Calculated properties

Crystal, System, Theory, Remark, Result
dissociation of adsorbed AlH(CH3)2 into adsorbed Al(CH3)2 and H on Al/Ni-terminated NiAl(110) at a preadsorbed Ni coverage of 22.4 nm⁻², supercell area of 0.94 nm², harmonic transition-state theory on rev-vdW-DF2, this method missed its lab check on clean surfaces' barriers; an adsorbed state may be short-lived, "log10(k_rev/s⁻¹) at 300 °C, per site at unit coverages 9.1"
the reaction Ru(PhEt)(chd)* + O* → Ru(cyclo[CH2CHCHCHCHCH])(PhEt)* + OH* on Ru(0001), "PhEt: ethylbenzene, chd: 1,3-cyclohexadiene", harmonic transition-state theory on rev-vdW-DF2, "this method missed its lab check on barriers; an adsorbate's ring lies on the surface, and has nearly left its metal", "log10(k_rev/s⁻¹) at 300 °C, per site at unit coverages -17.4"
the reaction Si2H6* → 2 SiH3* on Ni/Si-terminated NiSi(111) precovered with 1.9 dmap per nm², "1.54 nm² cell, dmap: 1-dimethylamino-2-propoxide", harmonic transition-state theory on r2SCAN+rVV10//rev-vdW-DF2, the same calculation in rev-vdW-DF2 missed its lab check on clean surfaces' barriers; the layer has a lower arrangement that the search missed, "log10(k_rev/s⁻¹) at 300 °C, per site at unit coverages -5.4; log10 of the reactive sticking coefficient at 300 °C, neglecting site blocking by the layer -3.6"
reaction Al(CH3)3* → Al(CH3)2* + CH3* on Al-terminated RuAl(100) precovered with 1.9 dmbd per nm², "1.61 nm² cell, dmbd: 2,3-dimethylbutadiene", harmonic transition-state theory on rev-vdW-DF2, this method missed its lab check on clean surfaces' barriers; the program warned about an electronic state, "log10(k_rev/s⁻¹) at 300 °C, per site at unit coverages 1.7"
reaction Zr(CH3C(CH2)CH3)CpCl2* → ZrCpCl2* + CH3C(CH2)CH3* on Al-terminated D023-ZrAl3(110), -, harmonic transition-state theory on rev-vdW-DF2, this method missed its lab check on barriers, "log10(k_rev/s⁻¹) at 300 °C, per site at unit coverages 2.2"
"step SiH2I2* → SiH2I* + I* on Cp-precovered CoSi(100) (Co/Si termination, 1.9 Cp nm⁻²)", supercell area of 1.56 nm², harmonic transition-state theory on rev-vdW-DF2, "this method missed its lab check on clean surfaces' barriers; the barrier may be too high, as the path starts above the reactants' lowest state", "log10(k_rev/s⁻¹) at 300 °C, per site at unit coverages 2.2; log10 of the reactive sticking coefficient at 300 °C, neglecting site blocking by the layer 0.0"
decomposition of SiH2Cl2* to SiHCl2* + H* over silicon-terminated TaSi2(10-12) with preadsorbed bromine (7.9 atoms/nm²), supercell area of 1.53 nm², harmonic transition-state theory on rev-vdW-DF2, "this method missed its lab check on clean surfaces' barriers; the surface itself rearranges; the layer rearranges into a higher form than its reference, and a lower one may exist; the layer has a lower arrangement that the search missed; may include a further rebuilding of the surface; the barrier may be far too high, as the top wasn't joined to the reactant; no saddle, as the path falls straight to the products", "log10(k_rev/s⁻¹) at 300 °C, per site at unit coverages 3.6"
"CNH2(a) → NH2(a) + C(a), Ti5Si3(0001), Si/Ti termination", -, harmonic transition-state theory on r2SCAN+rVV10//rev-vdW-DF2, "the same calculation in rev-vdW-DF2 missed its lab check on barriers; run without spin, with rev-vdW-DF2's change with spin added; the program warned about an electronic state; an adsorbed atom has sunk below the surface; a lower path, on which other bonds change too, may exist", "log10(k_rev/s⁻¹) at 300 °C, per site at unit coverages -27.2"
reaction Si2H6* → 2 SiH3* on Si-terminated tetragonal WSi2(112) precovered with 18.5 W per nm², supercell area of 1.24 nm², harmonic transition-state theory on rev-vdW-DF2, "this method missed its lab check on clean surfaces' barriers; an adsorbed state may be short-lived; the layer is metastable; only an estimate, as no saddle converged; may be too fast, as any rise to the separated fragments isn't counted; a reactant or product has no intact minimum", "log10(k_rev/s⁻¹) at 300 °C, per site at unit coverages -2.0"
reaction RhCp(CO)2* → RhCp(CO)* + CO* on Rh(111), -, harmonic transition-state theory on r2SCAN+rVV10//rev-vdW-DF2, "the same calculation in rev-vdW-DF2 missed its lab check on barriers; an adsorbate's ring lies on the surface, and has nearly left its metal; it probably has a faster way to split; the slab's lower magnetic state isn't used", "log10(k_rev/s⁻¹) at 300 °C, per site at unit coverages 5.9"
the reaction Si2H6* → 2 SiH3* on Ni-terminated δ-Ni2Si(100) (axes b < a < c) precovered with 13.4 Si per nm², 1.05 nm² cell, harmonic transition-state theory on r2SCAN+rVV10//rev-vdW-DF2, the same calculation in rev-vdW-DF2 missed its lab check on clean surfaces' barriers; the surface itself rearranges, "log10(k_rev/s⁻¹) at 300 °C, per site at unit coverages -15.7"
splitting of surface-bound BI into adsorbed boron and iodine atoms on Mo(111), -, harmonic transition-state theory on r2SCAN+rVV10//rev-vdW-DF2, "the same calculation in rev-vdW-DF2 missed its lab check on barriers; no saddle, as the path falls straight to the products; a reactant or product has no intact minimum", "log10(k_rev/s⁻¹) at 300 °C, per site at unit coverages -41.6"
the reaction I2* → 2 I* on W(110), -, harmonic transition-state theory on RPBE//rev-vdW-DF2, "no saddle, as the path falls straight to the products; a reactant or product has no intact minimum", "log10(k_rev/s⁻¹) at 300 °C, per site at unit coverages -7.9"
decomposition of adsorbed IrH(PF3)4 to adsorbed IrH(PF3)3 and adsorbed PF3 on Ir(111) with 5.0 preadsorbed P atoms per nm², supercell area of 1.61 nm², harmonic transition-state theory on r2SCAN+rVV10//rev-vdW-DF2, "the same calculation in rev-vdW-DF2 missed its lab check on clean surfaces' barriers; the surface itself rearranges; the layer rearranges into a higher form than its reference, and a lower one may exist", "log10(k_rev/s⁻¹) at 300 °C, per site at unit coverages -7.1"
Co(CH2CHCH2)(CO)3* → Co(CH2CHCH2)(CO)2* + CO* on Co(0001), -, harmonic transition-state theory on rev-vdW-DF2, this method missed its lab check on barriers; it probably has a faster way to split; the saddle is mainly another motion than the bond's breaking, "log10(k_rev/s⁻¹) at 300 °C, per site at unit coverages 5.8; log10 of the reaction probability per gas-surface collision at 300 °C 0.0"
dissociation of adsorbed HCl into adsorbed Cl and H on the Si-terminated Mo3Si(110) surface precovered with 11.8 N per nm², supercell area of 1.35 nm², harmonic transition-state theory on RPBE//rev-vdW-DF2, "the surface itself rearranges; the layer rearranges into a higher form than its reference, and a lower one may exist; the layer has a lower arrangement that the search missed; counts from the reactant's rearranged layer; the top may be too high, as its layer is in a higher form than the reactant's; may include a further rebuilding of the surface; the barrier may be far too high, as the top wasn't joined to the reactant; no saddle, as the path falls straight to the products", "log10(k_rev/s⁻¹) at 300 °C, per site at unit coverages -11.5"